gas-phase ligand exchange Al(CH3CH(CH3)O)(CH3)2 + SiH3N(CH3)2 → Al(CH3CH(CH3)O)(N(CH3)2)(CH3) + SiH3CH3 | r²SCAN-D4//ωB97X-D3(BJ) (remark: not checked against measurements) | enthalpy change of the reaction at 298 K -42.5 kJ mol⁻¹
vapor-phase conversion of NbI5 and Al(CH3)3 into Nb(CH3)I4 and Al(CH3)2I by exchange of ligands | CCSD(T)//ωB97X-D3(BJ) (remark: not checked against measurements) | enthalpy change of the reaction at 298 K -32.2 kJ mol⁻¹
gas-phase reaction Al(CH3)3 + cyclo[CH2SiH2CH2SiH2] → Al(CH2SiH2CH2SiH2CH3)(CH3)2, second reactant: a molecular model of a carbosilane ring of two Si; surface modeled: a low-k organosilicate | ωB97M-V//ωB97X-D3(BJ) (remark: not checked against measurements; the new group bends back onto the metal, which a surface may not allow) | enthalpy change of the reaction at 298 K -116.3 kJ mol⁻¹ | ΔG of reaction at 100 °C and 1 bar -53.8 kJ mol⁻¹ | ΔG of reaction at 200 °C and 1 bar -37.3 kJ mol⁻¹ | ΔG of reaction at 300 °C and 1 bar -21.0 kJ mol⁻¹ | ΔG of reaction at 400 °C and 1 bar -4.9 kJ mol⁻¹
vapor-phase conversion of SiBr4 and BH3 into SiHBr3 and BH2Br by exchange of ligands | ωB97M-V//ωB97X-D3(BJ) (remark: not checked against measurements) | enthalpy change of the reaction at 298 K -8.0 kJ mol⁻¹ | ΔG of reaction at 100 °C and 1 bar -19.8 kJ mol⁻¹ | ΔG of reaction at 200 °C and 1 bar -23.2 kJ mol⁻¹ | ΔG of reaction at 300 °C and 1 bar -26.6 kJ mol⁻¹ | ΔG of reaction at 400 °C and 1 bar -30.0 kJ mol⁻¹
gas-phase silylation RhCp(CO)2 + SiH4 → Rh(SiH3)(CO)2 + CpH | r²SCAN-D4//ωB97X-D3(BJ) (remark: not checked against measurements) | enthalpy change of the reaction at 298 K 135.3 kJ mol⁻¹
vapor-phase conversion of Pt(CH3)2(CO)2 and BH3 into PtH(CH3)(CO)2 and BH2CH3 by exchange of ligands | ωB97M-V//ωB97X-D3(BJ) (remark: not checked against measurements) | enthalpy change of the reaction at 298 K -59.6 kJ mol⁻¹ | ΔG of reaction at 100 °C and 1 bar -69.6 kJ mol⁻¹ | ΔG of reaction at 200 °C and 1 bar -72.5 kJ mol⁻¹ | ΔG of reaction at 300 °C and 1 bar -75.4 kJ mol⁻¹ | ΔG of reaction at 400 °C and 1 bar -78.4 kJ mol⁻¹
gas-phase reaction La(NiPr2)3 → La(NHiPr)(NiPr2)2 + propene | ωB97M(2)//PBE0-D3(BJ) (remark: not checked against measurements) | reaction enthalpy ΔHr at T = 298 K 82.2 kJ mol⁻¹
gas-phase reaction C2H2 → CHC + H | rev-vdW-DF2//PBE0-D3(BJ) | reaction enthalpy ΔrH at T = 298 K 561.7 kJ mol⁻¹